{"formula": "amorphous SiO2 with 4.1 OH per nm²", "case": "pentakis(dimethylamido)tantalum adsorbed, 1.45 nm² cell", "xc": "r2SCAN+rVV10", "remark": "one patch of a glass that a learned potential made; the slab has a lower form", "closest approach of the molecule's N to any surface H atom [Å]": 1.66, "maximum adsorption-induced Ta–N bond stretching in the molecule [%]": 6, "net Bader charge of the adsorbed molecule [e]": 0.17}
{"formula": "β-Si3N4(0001) with 6.0 Si-H and 6.0 NH per nm²", "case": "aniline adsorbed, 1.50 nm² cell", "xc": "r2SCAN+rVV10", "closest approach of the molecule's N to any surface H atom [Å]": 2.13, "net Bader charge of the adsorbed molecule [e]": 0.04}